NaAlP2Se3S3 (space group P1, No. 1) by r²SCAN+D3(BJ)-ATM → energy relative to the composition-weighted average of NaAlP2Se6 and NaAlP2S6 in their C2 forms 5.924 meV/atom